Simulation summary

LDA predicts that HfWC2 (space group R-3m) has a DOS within ~0.2 eV of EF of 0.275 states/eV per atom and a mean Fermi speed of 6.212 10⁵ m/s.
LDA predicts that ordered AlAs0.25Sb0.75 (space group Cmmm) (P = 6 GPa) has a DOS within ~0.2 eV of EF of 0.424 states/eV per atom.
r2SCAN gives α-Ti (space group P63/mmc) (+3.6% shear strain between [0001] and [1-100]) a DOS within ~0.2 eV of EF of 0.925 states/eV per atom, a mean Fermi speed of 3.062 10⁵ m/s, an E_strain of 3.865 meV/atom and a shearing stress of 1.949 GPa.
PBE predicts that Sr2IrO4 (space group I4/mmm) has a DOS within ~0.2 eV of EF of 0.503 states/eV per atom.
MS2 gives HfTaNb2C4 (space group Cmmm) a DOS within ~0.2 eV of EF of 0.319 states/eV per atom.
vdW-DF-cx predicts that RhCo3 (space group R-3m) has a DOS within ~0.2 eV of EF of 1.395 states/eV per atom, a mean Fermi speed of 2.764 10⁵ m/s, a spin polarisation of the electronic states near the Fermi level of -29.95 % and a largest atomic spin magnetic moment of 1.644 μB.
PW91 predicts that Ni3Sn (space group Fm-3m) has a DOS within ~0.2 eV of EF of 0.708 states/eV per atom and a mean Fermi speed of 4.678 10⁵ m/s.
PBEsol+D3(BJ) gives HgBr (space group I4_1/amd) a DOS within ~0.2 eV of EF of 0.503 states/eV per atom.
PBEsol gives SiC (space group P63/mmc) a DOS within ~0.2 eV of EF of 0.113 states/eV per atom and an energy relative to the R3m phase of 707.9 meV/atom.
optB88-vdW gives TiMoS4 (space group Cm) a DOS within ~0.2 eV of EF of 0.616 states/eV per atom.
PBEsol predicts that BaZrO2 (space group R3m) has a DOS within ~0.2 eV of EF of 0.283 states/eV per atom and a mean Fermi speed of 1.761 10⁵ m/s.
PBEsol gives Zr2Ti2NbN5 (space group Immm) (ε_biax = -1.5% in the (100) plane) a DOS within ~0.2 eV of EF of 0.406 states/eV per atom, an E_strain of 8.473 meV/atom and an average in-plane stress (tensile positive) of -8.426 GPa.